Calculated properties

1. MnPd2Li in Fm-3m: DFT (LDA) (remark: doubtful: it includes the strain energy of another functional's geometry) formation energy -0.22 eV/atom
2. ZnY2Pd3 in P4/mmm: PET-OMat-S (machine-learned potential) formation energy -0.76 eV/atom
3. V2InN in R3m: RPA@r²SCAN formation energy -0.61 eV/atom
4. Hf2Cr2AlC3 in P6_3/mmc: MACE-MPA-0 (machine-learned potential) formation energy -0.49 eV/atom
5. Sc4NiPd2Zn in R-3m: DFT-PBEsol formation energy -0.66 eV/atom
6. Lu2GeO2 in I4/mmm: DFT-r2SCAN formation energy -2.64 eV/atom
7. Zn5Te2SSe2 in P1, P1 order with 61% unlike pairs: DFT-PBEsol formation energy -0.57 eV/atom
8. Ni7Ge2Si2 in P3m1: DFT-PBEsol formation energy -0.41 eV/atom